Calculations on interstitially incorporated C close to where the SiO2 film meets the 4H-SiC(1-100) substrate (1.0 Å into the amorphous SiO2 from interface 2, bonded to 1 C + 1 O at charge +2, bonded to 1 C + 1 O + 1 Si at charge -2) with DFT-HSE06 (remark: one site in one model; a metastable level; this method missed its lab check) yield an ε(+2/+1) − E_VBM, 4H-SiC of 0.39 eV, a +2/+1 defect level measured down from the conduction-band bottom of 4H-SiC of 2.75 eV, a (+2/+1) charge transition level above the VBM of amorphous SiO2 of 2.86 eV and a thermodynamic transition level (+2/+1), energy below the conduction band minimum of amorphous SiO2 of 4.61 eV.